The complex formed by the hydrogen interstitial and carbon substituting for boron (Hᵢ–C(B)) in zinc blende boron nitride (energetically preferred configuration in each charge state) was studied in r2SCAN meta-GGA (remark: not checked against measurements), where its charge-state transition level (0/−2) referenced to the VBM equals 4.91 eV, its pressure coefficient of ε(0/-2) − E_V equals 19 meV/GPa and its pressure coefficient of the depth of the (0/-2) charge transition level below the conduction band edge equals -15 meV/GPa.
a single Mo interstitial in the interior of a freestanding, 2% biaxially compressed 2H-MoS₂ monolayer was studied in r²SCAN+rVV10 (remark: the same atoms are lower as another defect; such values missed their lab check), where its charge-state transition level (+1/0) referenced to the VBM equals 0.13 eV, its charge-state transition level (+1/0) under the CBM equals 1.90 eV, its ε(+1/0) vs. vacuum equals -5.98 eV, its charge-state transition level (0/−1) referenced to the VBM equals 2.06 eV, its charge-state transition level (0/−1) under the CBM equals -0.03 eV and its ε(0/-1) vs. vacuum equals -4.04 eV.
Within rev-vdW-DF2, interstitial W inside the layer in free-standing monolayer 2H-WSe2 (remark: the same atoms are lower as another defect; such values missed their lab check) is found to have a charge-state transition level (+1/0) referenced to the VBM of 0.25 eV, a charge-state transition level (+1/0) under the CBM of 1.35 eV, an ε(+1/0) vs. vacuum of -5.06 eV, a charge-state transition level (0/−1) referenced to the VBM of 1.58 eV, a charge-state transition level (0/−1) under the CBM of 0.01 eV and an ε(0/-1) vs. vacuum of -3.73 eV.
Within HSE06 hybrid DFT, the boron–vacancy pair (VC–BC) in diamond (carbon) (energetically preferred configuration in each charge state) is found to have a charge-state transition level (0/−1) referenced to the VBM of 1.84 eV, a pressure coefficient of ε(0/-1) − E_V of -2 meV/GPa and a pressure coefficient of the depth of the (0/-1) charge transition level below the conduction band edge of 7 meV/GPa.
Within r²SCAN with HSE06 band edges + a polaron self-interaction correction, interstitial Cl in rutile SnO2 in P42/mnm (remark: a lower state may be missing; the host's gap may be too narrow) is found to have a charge-state transition level (+1/0) referenced to the VBM of 2.12 eV and a charge-state transition level (+1/0) under the CBM of 0.73 eV.
Interstitial Ar in InAl7N8 in Cm (an ordered alloy) was studied in G₀W₀@r²SCAN + r²SCAN relaxation energies (remark: the carriers may be the host's own; a lower state may be missing; an unsure finite-size correction; the host's gap may be too narrow; not converged with the cell's size; not checked against measurements), where its charge-state transition level (+2/+1) referenced to the VBM equals 0.80 eV.
Within r²SCAN with HSE06 band edges, zirconium substituting for carbon (ZrC) in 4H-silicon carbide (at the 2a Wyckoff position with 4 Si nearest neighbours, average distance 1.89 Å) (remark: less sure for a partly filled d or f shell; a charge may not be stable; an unsure finite-size correction; the host's gap may be too narrow) is found to have a charge-state transition level (+4/+3) referenced to the VBM of 0.27 eV and a charge-state transition level (+4/+3) under the CBM of 2.87 eV.
the cross-layer V_S–C_S complex in freestanding single-layer 2H-WS₂ was studied in HSE06 hybrid DFT (remark: such values missed their lab check), where its charge-state transition level (+1/0) referenced to the VBM equals -0.21 eV, its charge-state transition level (+1/0) under the CBM equals 2.57 eV, its ε(+1/0) vs. vacuum equals -6.33 eV, its charge-state transition level (0/−1) referenced to the VBM equals 1.94 eV, its charge-state transition level (0/−1) under the CBM equals 0.42 eV and its ε(0/-1) vs. vacuum equals -4.17 eV.
vanadium on Pt's site in free-standing monolayer 1T-PtSe2 was studied in r²SCAN+rVV10 + spin-orbit coupling (remark: such values missed their lab check), where its charge-state transition level (+1/0) referenced to the VBM equals -0.26 eV, its charge-state transition level (+1/0) under the CBM equals 1.65 eV, its ε(+1/0) vs. vacuum equals -6.01 eV, its charge-state transition level (0/−1) referenced to the VBM equals 0.94 eV, its charge-state transition level (0/−1) under the CBM equals 0.45 eV and its ε(0/-1) vs. vacuum equals -4.81 eV.
The complex formed by the hydrogen interstitial and substitutional platinum (Hᵢ–Pt(Si)) in silicon (Si) (total magnetic moment 0 μB for q = +1 and 1 μB for q = 0) was studied in HISS (remark: this method missed its lab check), where its charge-state transition level (+1/0) referenced to the VBM equals 0.44 eV and its charge-state transition level (+1/0) under the CBM equals 0.99 eV.
Silicon substituting for titanium (SiTi) in anatase titanium dioxide was studied in HSE06 hybrid DFT (remark: the carriers may be the host's own; a charge may not be stable; the host's gap is unsure), where its charge-state transition level (+4/+3) referenced to the VBM equals 0.37 eV and its charge-state transition level (+4/+3) under the CBM equals 3.32 eV.
Sulfur substituting for oxygen (SO) in m-zirconia (oxygen site having 3 zirconium neighbours, mean distance 2.09 Å, excess of spin-up over spin-down worth 0 μB at charge +2 and 1 μB at charge +1) was studied in HSE06 hybrid DFT (remark: it has rearranged away from the named sites; one charge is never the lowest (negative U)), where its charge-state transition level (+2/+1) referenced to the VBM equals 2.74 eV and its charge-state transition level (+2/+1) under the CBM equals 2.55 eV.
The complex formed by the hydrogen interstitial and carbon substituting for oxygen (Hᵢ–C(O)) in baddeleyite-type hafnium oxide (O sublattice position coordinated by 3 Hf atoms, mean separation 2.08 Å, total spin magnetization 0 μB (charge state +3), 1 μB (charge state +2), metastable state of the +3 defect) was studied in DD-r²SCAN (remark: it has rearranged away from the named sites; one charge is never the lowest (negative U)), where its charge-state transition level (+3/+2) referenced to the VBM equals 2.69 eV and its charge-state transition level (+3/+2) under the CBM equals 3.89 eV.
Within rev-vdW-DF2, Pt vacancy in freestanding monolayer 1T-PtS₂ (remark: such values missed their lab check) is found to have a charge-state transition level (+2/+1) referenced to the VBM of -0.92 eV, a charge-state transition level (+2/+1) under the CBM of 2.69 eV, an ε(+2/+1) vs. vacuum of -7.49 eV, a charge-state transition level (+1/0) referenced to the VBM of 0.25 eV, a charge-state transition level (+1/0) under the CBM of 1.51 eV and an ε(+1/0) vs. vacuum of -6.31 eV.
Zinc substituting for aluminum (ZnAl) in ScAl₇N₈ in Cm (alloy with ordered site occupancy, 2a crystallographic site with 4 adjacent nitrogen atoms, 1.91 Å away on average) was studied in DD-RSH-CAM (remark: a lower state may be missing; this method missed its lab check), where its charge-state transition level (0/−1) referenced to the VBM equals 1.48 eV and its charge-state transition level (0/−1) under the CBM equals 4.53 eV.
Within HSE06 hybrid DFT, the phosphorus interstitial (Pᵢ) in HZO (HfZrO₄) in Cmmm (remark: a lower state may be missing; an unsure finite-size correction; the host's gap may be too narrow; this method missed its lab check) is found to have a charge-state transition level (+5/+3) referenced to the VBM of 2.80 eV and a charge-state transition level (+5/+3) under the CBM of 2.52 eV.